compound & symmetry & system & theory & computed VBM–CBM gap [eV] \\
\hline
GaAlPAs & R3m & -3% uniaxial strain along [0001], other dimensions held & HSE06 & 1.93 \\